At the DFT-r2SCAN level, the (101) surface of Sr3Pt2Ga (No. 62) shows a vacuum work function of 2.43 eV. At the DFT-r2SCAN level, the (110) surface of Ta3In (No. 225) shows a vacuum work function of 4.52 eV. According to r²SCAN+rVV10, the (010) surface of C54 titanium digermanide has a vacuum work function of 4.67 eV. At the DFT-r2SCAN level, the (10-10) surface of hexagonal iron monogermanide (No. 191) shows a vacuum work function of 4.55 eV. According to r²SCAN+rVV10, the (01-12) surface of Hg2In2Te (No. 166) has a vacuum work function of 4.15 eV. According to DFT-r2SCAN, the (10-12) surface of Zr5Sn3P (P63/mcm) has a vacuum work function of 3.59 eV. According to DFT-r2SCAN, the (111) surface of Ir3Ge7-type trimolybdenum heptaantimonide has a vacuum work function of 4.50 eV. According to DFT-r2SCAN, the (11-20) surface of Tm3Mg2Al (No. 164) has a vacuum work function of 3.78 eV. At the DFT-r2SCAN level, the (111) surface of HfZrO (No. 14) shows a vacuum work function of 3.11 eV. According to DFT-r2SCAN, the (110) surface of C15 YIr2 has a vacuum work function of 4.16 eV. At the r²SCAN+rVV10 level, the (023) surface of LaY2Te4 (No. 63) shows a vacuum work function of 3.86 eV. According to DFT-r2SCAN, the (100) surface of Mn5Ir (No. 65) has a vacuum work function of 4.18 eV. According to DFT-r2SCAN, the (107) surface of Sr3Pd4Sb4 (No. 71) has a vacuum work function of 3.85 eV. At the r²SCAN+rVV10 level, the (11-23) surface of corundum-type titanium sesquioxide shows a vacuum work function of 3.01 eV. As measured, Ti2O3 (R-3c) has a work function of 3.9 eV (single crystal, (10-12) face, UHV cleaved). According to DFT-PBEsol, the (201) surface of TaNb6Sb (No. 200) has a vacuum work function of 4.22 eV. At the DFT-r2SCAN level, the (11-1) surface of Ca2MgCu2 (No. 15) shows a vacuum work function of 2.99 eV. At the DFT-r2SCAN level, the (310) surface of PtPb2 (No. 140) shows a vacuum work function of 3.96 eV. At the DFT-r2SCAN level, the (311) surface of YTaRu2 (No. 225) shows a vacuum work function of 3.30 eV. At the DFT-r2SCAN level, the (001) surface of Y2Rh2Zn (No. 71) shows a vacuum work function of 2.69 eV. According to DFT-r2SCAN, the (10-10) surface of Zr6MnBi2 (P-62m) has a vacuum work function of 3.76 eV. At the DFT-r2SCAN level, the (310) surface of A15 trimolybdenum silicide shows a vacuum work function of 4.35 eV. At the DFT-r2SCAN level, the (111) surface of ScPd (No. 221) shows a vacuum work function of 3.42 eV. According to DFT-r2SCAN, the (100) surface of Mn3Pd7 (No. 65) has a vacuum work function of 4.54 eV. At the DFT-r2SCAN level, the (100) surface of Nb3Al3C (No. 227) shows a vacuum work function of 3.27 eV. At the DFT-r2SCAN level, the (201) surface of ZrPdSn (No. 62) shows a vacuum work function of 4.04 eV. At the DFT-r2SCAN level, the (100) surface of Hf2Ti3Si4 (No. 92) shows a vacuum work function of 4.16 eV. According to DFT-r2SCAN, the (201) surface of La2MgPd2 (No. 127) has a vacuum work function of 2.95 eV. According to r²SCAN+rVV10, the (110) surface of Ti2AlGe3 (Amm2) has a vacuum work function of 4.30 eV. At the DFT-r2SCAN level, the (041) surface of Zr4N (No. 64) shows a vacuum work function of 3.81 eV. At the DFT-r2SCAN level, the (10-10) surface of Hf3SiC2 (No. 194) shows a vacuum work function of 3.36 eV. According to DFT-r2SCAN, the (111) surface of C15 CaIr2 (Fd-3m) has a vacuum work function of 2.60 eV. According to DFT-r2SCAN, the (321) surface of Ir3Ge7 (No. 229) has a vacuum work function of 4.63 eV.